Calculated properties

PET-OMAD-S (machine-learned potential) predicts that Al2Ga3N6Y (P-4m2) has an atomic volume of 12.0 A^3/atom.
LDA predicts that BeCd2STe2 (Cm) has an atomic volume of 25.4 A^3/atom.